Calculated properties

With r2SCAN, we obtain for MgRh3In2 (P4/mmm) a states at the Fermi level per eV per atom of its element (Rh 4d) of 0.33, a states at the Fermi level per eV per atom of its element (In 5s) of 0.014 and a states at the Fermi level per eV per atom of its element (In 5p) of 0.10.
With r²SCAN+rVV10, we obtain for CsNaPtSb2 (Cmcm) a calculated least direct gap of 0.66 eV and a calculated band gap with spin-orbit coupling of 0.49 eV.
With r2SCAN, we obtain for Pt2Si3Y2 (Cmcm) an interband ε2 (0.5 eV) of 40, an interband ε2 (0.75 eV) of 21, an interband ε2 (1 eV) of 19, an interband ε2 (1.25 eV) of 21, an interband ε2 (1.5 eV) of 19 and an interband ε2 (2 eV) of 19.
Calculations on GaNiSn (F-43m) with r2SCAN yield a volume of 17.2 Å³/atom.